Task: estimate the B2GP-PLYP-D3(BJ)//ωB97X-D3(BJ) result for the gas-phase dissociation SiH3(dmp) → SiH3 + dmp (dmp: 3-dimethylaminopropyl) (remark: not checked against measurements).
Answer: energy required to break the bond at T = 0 K 3.60 eV

Task: estimate the CCSD(T)//ωB97X-D3(BJ) result for gas-phase MoF$_5$Cl fragmenting into MoF$_4$Cl and atomic fluorine (remark: not checked against measurements; some of this molecule's thresholds have a large triples correction).
Answer: energy required to break the bond at T = 0 K 3.39 eV

Q: What does B2GP-PLYP-D3(BJ)//ωB97X-D3(BJ) give for gas-phase IrH$_2$Cl fragmenting into IrH$_2$ and atomic chlorine (remark: not checked against measurements)?
A: The energy required to break the bond at T = 0 K is 3.41 eV.

Q: What does ωB97M-V//ωB97X-D3(BJ) give for the gas-phase dissociation SiH2(tBu) → SiH2 + tBu (remark: not checked against measurements)?
A: The energy required to break the bond at T = 0 K is 2.22 eV.

Q: What does PBE0-D3(BJ)//ωB97X-D3(BJ) give for gas-phase WFCl$_5$ fragmenting into WFCl$_4$ and atomic chlorine (remark: not checked against measurements)?
A: The energy required to break the bond at T = 0 K is 2.27 eV.

Task: estimate the r²SCAN-D4//ωB97X-D3(BJ) result for the gas-phase dissociation WI5 → WI4 + I (remark: not checked against measurements).
Answer: energy required to break the bond at T = 0 K 1.17 eV

Task: estimate the CCSD(T)//ωB97X-D3(BJ) result for the Al–I bond in gas-phase AlI (remark: not checked against measurements).
Answer: energy required to break the bond at T = 0 K 3.62 eV

Task: estimate the PBE0-D3(BJ)//ωB97X-D3(BJ) result for gas-phase NbO$_2$Br fragmenting into NbOBr and atomic oxygen (remark: not checked against measurements).
Answer: energy required to break the bond at T = 0 K 6.50 eV